Computed values

According to r2SCAN + harmonic transition-state theory, H diffusing interstitially in orthorhombic SiTi (space group Pnma) (along [001], the slowest diffusion direction, tunneling neglected) (remark: not checked against measurements) has a log10 of the diffusion coefficient in m²/s at 100 °C of -17.9, a log10 of the diffusion coefficient in m²/s at 400 °C of -12.6, a log10 of the diffusion coefficient in m²/s at 800 °C of -10.1, an activation energy for diffusion from the Arrhenius slope at 400 °C of 0.87 eV and a log10 D0 (D0 in m²/s, T = 400 °C) of -6.0.
According to r2SCAN with spin–orbit coupling, hexagonal Al2Hf6Pt (space group P-62m) (cell and coordinates from the r²SCAN meta-GGA) has a ρ₀λ product along a (constant mean free path approximation) of 49.6 ×10⁻¹⁶ Ω m², a ρ₀λ product along c (constant mean free path approximation) of 6.04 ×10⁻¹⁶ Ω m² and a resistivity-mean free path product ρλ in the constant-λ approximation (from the orientationally averaged conductivity) of 14.6 ×10⁻¹⁶ Ω m².
According to a mean-field microkinetic model on optB88-vdW//rev-vdW-DF2 (worse than guessing on published processes), thermal ALD of TaSi2 on Si-terminated TaSi2(10-12) from TaCl5, then SiH3Cl (doses: 10 Pa for 2 s then 100 Pa for 10 s, with 5 s purges) (remark: this model missed its lab check; some by-products' volatility is assumed; saturation is unsure, as dense layers rebuild the surface; self-limited growth; the amount may depend on the film's assumed reach) has a net Si gain per ALD cycle at a substrate temperature of 400 °C of 4.1 atoms/nm² and a net Ta gain per ALD cycle at a substrate temperature of 400 °C of 2.0 atoms/nm².
According to RPBE//rev-vdW-DF2, the reaction Ni(tmeda)Cl2* + AlH(CH3)2* → Ni(tmeda)Cl* + AlH(CH3)2Cl* on Al/Ni-terminated NiAl(110) (tmeda: tetramethylethylenediamine) (remark: this method puts whole depositions too far uphill) has a reaction energy with each species adsorbed separately of -0.43 eV.
At the r²SCAN level, interstitial O in amorphous In-Ga-Zn oxide (In:Ga:Zn = 1:3:2) (charge 0, as a peroxide ion, with O bonded to Ga at 1.87 Å, Zn at 2.05 Å, and O bonded to Zn at 2.07 Å, In at 2.14 Å) (remark: a learned potential made the glass) shows an interatomic distance in the O–O bond of 1.469 angstrom, a highest harmonic LVM wavenumber of the defect in a rigid host of 905 cm-1 and an average partial charge of that oxygen from Bader analysis of -0.71 e.
At the ωB97M-V//r2SCAN+rVV10 level, the reaction HCOOH → O2CH* + H* (by O-H scission, opening one of the surface's Si-O bonds) on amorphous SiO2 film surface with an areal OH density of 4.1/nm² (1.45 nm² of surface per supercell) (remark: not checked against measurements; one patch of a glass that a learned potential made; the slab has a lower form) shows a reaction energy to the adsorbed products relative to the separated reactants (annealed surface) of -1.06 eV.
According to HISS, O_i in a-In-Ga-O (In:Ga = 1:1) (Fermi level at the CBM, chemical potential set by ½O2, site forming a peroxide-type O–O dimer in the 0 charge state, one atom with bond lengths of 2.00 Å to Ga and 2.16 Å to In, the other 2.22, 2.34 and 2.53 Å to In) (remark: a learned potential made the glass; not checked against measurements, and a related check on crystals missed; one site in one model) has a formation energy at charge 0 of 1.19 eV and a formation energy at charge -2 of -1.78 eV.
According to PBE0-D3(BJ)//ωB97X-D3(BJ), the gas-phase dissociative electron attachment e⁻ + SiH2(NMe2) → SiH2⁻ + NMe2 (remark: not checked against measurements) has an Eth (thermochemical, 0 K) of 1.83 eV.
According to RPBE//rev-vdW-DF2, SiH3 adsorbed on Si-terminated CoSi2(111) precovered with 6.3 CH2CHCH2 per nm² (1.12 nm² cell) (remark: the same calculation in rev-vdW-DF2 missed its lab check on clean surfaces; the surface itself rearranges; the layer rearranges into a higher form than its reference, and a lower one may exist; the search may have missed a lower arrangement of the layer) has a formation energy relative to SiH4(g) and H2(g) of 0.93 eV and a ΔΔE_ads vs. clean surface (positive = weaker binding) of 1.39 eV.
According to r2SCAN+rVV10, the reaction Si-O + H2 → Si-H + H-O of one molecule with one Si-O bond in Si36O75H6 model of amorphous SiO2 with a 1:6 OH-to-Si ratio (after reaction at a typical 1.62 Å bond between the Si under attack (4 O neighbors) and the leaving O (2 Si neighbors, bond angle 131°)) (remark: the glass is a bond-switching model) has a partial charge of the attacked silicon from Bader analysis of 3.12 e, a q_Bader(leaving O) of -1.50 e, an atoms-in-molecules (AIM) net charge of the molecule's attacking hydrogen of -0.65 e and a Bader charge on the transferred H atom of 0.68 e.
At the dielectric-dependent range-separated hybrid r2SCAN level, Ga on S's site in free-standing monolayer GaS (remark: the defect holds the carrier little better than the perfect sheet does; such values missed their lab check) shows a (1−/2−) CTL above the VBM of 4.44 eV, a (1−/2−) CTL below the CBM of -0.14 eV and an absolute (-1/-2) transition level (vacuum level = 0) of -2.90 eV.
According to rev-vdW-DF2, Al(N(CH3)2)3F* on γ-TiAl(110) with Al termination (remark: this method missed its lab check) has a formation energy w.r.t. Al(s) + CH4(g) + NH3(g) + HF(g) + H2(g) of 0.58 eV.
According to LAK on r2SCAN geometries, an H atom (of a hydroxyl; nearest O at 0.970 and 2.29 Å; its O has Zn at 1.99 Å (which has 4 O), Ga at 2.07 Å (5 O), In at 2.22 Å (3 O)) at interstitial H (charge -1; as a hydroxyl; nearest metals Zn at 2.5 Å, Ga at 2.6 Å, In at 2.7 Å, Zn at 2.8 Å and Ga at 3.0 Å) in low-density a-InGaZnO4 model with ρ = 5.53 g·cm⁻³ (remark: such values missed their lab check, which had only other elements; a learned potential made the glass; the structure isn't a minimum in HSE06; metals trap two of the electrons, and in HSE06 such forms are almost never as stable as charge +1; includes a lasting rearrangement of the glass) has a ²H quadrupolar coupling constant (C_Q) of 0.284 MHz and a quadrupolar asymmetry parameter ηQ of 0.01.
At the r2SCAN+rVV10//rev-vdW-DF2 level, SiH2Cl2(ads) on TiSi2(111) (C54 phase, Si termination) with a precoverage of 8.8 Si/nm² (slab area 1.36 × 10⁻¹⁴ cm² per cell) (remark: the same calculation in rev-vdW-DF2 missed its lab check on clean surfaces; an adsorbed state may be short-lived; it binds differently on the clean surface) shows a ΔΔE_ads vs. clean surface (positive = weaker binding) of 0.11 eV.
At the PBE0-D3(BJ)//ωB97X-D3(BJ) level, the electron-induced breakup of a free Mo(SiH3)F5 molecule into structurally rearranged Mo(SiH3)F4⁺, a neutral fluorine atom and 2 outgoing electrons (remark: not checked against measurements) shows an Eth (thermochemical, 0 K) of 10.97 eV.
At the RPBE + transition-state theory with a kT/h prefactor level, a N3≡Ga• dangling bond near the Si3N4/Al0.25Ga0.75N polar-face interfaces (0.6 Å into the Al0.25Ga0.75N from interface 1, the metal face, (0001), of Al0.25Ga0.75N against Si3N4, total charge 0, reaction: Ga• + H2O → Ga-OH + H) (remark: one path at one site in one model; the bonds that change differ from those named; a higher saddle may be missing; the products have a lower arrangement; not checked against measurements) shows a log10 k_−1 (k_−1 in s⁻¹, reverse step, ZPE-corrected) at 125 °C of 3.5 and a log10 k_−1 (k_−1 in s⁻¹, reverse step, ZPE-corrected) at 400 °C of 7.5.